Calculated properties

With hybrid DFT (HSE06), we obtain for oxygen vacancy in TiN(001)/monoclinic HfO₂(010)/TiN(001) capacitor stack with 7.5 nm⁻² of additional oxygen (d = 1.6 Å from the electrode's outermost plane, interface 1, 1 Hf + 1 Ti coordination, 9.4×10¹³ cm^-2) (remark: one site in one model; only metastable here; only its sign was checked against measurements) an electron barrier shift (positive for an increase in effective work function) of -0.22 eV.